Calculated properties

Calculations on monoclinic AuBiO6Sr2 (C2/m, no. 12) with MACE-MPA-0+D3(BJ) (machine-learned potential) yield an atomic volume of 15 Å³/atom.

With optB88-vdW, we obtain for cubic CuHfMoZr (F-43m, no. 216) an atomic volume of 18 Å³/atom.

Calculations on cubic AsCoPd (F-43m, no. 216) with HSE06 yield a theoretical band gap of 0.0 eV.

With PBEsol, we obtain for tetragonal BaCuO2SeSr (I4/mmm, no. 139) (+1.5% (001) biaxial strain) an atomic volume of 19 Å³/atom.

Calculations on tetragonal In3NaP2Se2 (P-4m2, no. 115) with OFR2 yield a formation energy from the elements of -0.6 eV/atom.

With PBEsol, we obtain for orthorhombic O3Sr2Zn (Pnma, no. 62) (+2% (100) biaxial strain, out-of-plane dimension fixed) (remark: doubtful: two programs disagree under PBEsol) a strain energy of 7.084 meV/atom.

With LDA, we obtain for tetragonal AgGaMg2Te4 (I-42m, no. 121) ([001] axis strained uniaxially by +1.5%) a strain energy of 0.573 meV/atom and a uniaxial stress (+ tensile, − compressive) of 0.429 GPa.

With LDA, we obtain for trigonal CuIn3Pd2 (P-3m1, no. 164) an atomic volume of 16 Å³/atom.

Calculations on rhombohedral S2SeTeZn4 (R3m, no. 160) with MACE-MPA-0 (machine-learned potential) yield a formation energy from the elements of -0.4 eV/atom.

Calculations on cubic AlNY3 (Pm-3m, no. 221) with PBEsol yield an atomic volume of 21 Å³/atom.

Calculations on Ta2NbRu6Pt3 (C2/m) (at 2 GPa) with HSE06 yield a theoretical band gap of 0.0 eV.

With mBEEF, we obtain for infinite-layer CuO2Sr (P4/mmm, no. 123) (+2.25% [100] uniaxial strain, lateral dimensions fixed) a theoretical band gap of 0.0 eV. When unstrained CuO2Sr (phase not stated) is measured, the optical gap is 1.8 eV (charge-transfer gap).

With HISS, we obtain for In7P2As3Sb2 (R3m) a theoretical band gap of 0.2 eV.

With DD-RSH-CAM+SOC, we obtain for monoclinic BrClPb3S2 (Cm, no. 8) a theoretical band gap of 1.7 eV.

With rVV10, we obtain for hexagonal Mo3ReSe8 (P-6m2, no. 187) a frequency of the lowest Γ-point optical mode (negative values denote imaginary frequencies) of 16.15 1/cm.

With PET-OMAD-S+D3(BJ) (machine-learned potential), we obtain for trigonal Al2Cd2Se3Te2 (P-3m1, no. 164) a formation energy from the elements of -0.4 eV/atom.